DFT results

According to WC, SnHgZn2S4 (#121) (remark: doubtful) has a mean electron effective mass of 0.63 m_e.
According to HSE, Sr6TeS4Se (C2/m) (at 2 GPa) (remark: doubtful) has a mean electron effective mass of 0.39 m_e.
According to rVV10, C6Cl4S4 (#14) (uniaxial strain ∥ [001]: -1.2%) has a mean electron effective mass of 1.59 m_e.
At the r²SCAN level, YSbO4 (#141) shows a mean electron effective mass of 0.43 m_e.